r2SCAN+rVV10 gives Ba₄SiSb₄ (P4₂/nmc, tetragonal) an ab-plane effective electron mass of 0.47 m₀ and an electron effective mass along c of 1.2 m₀.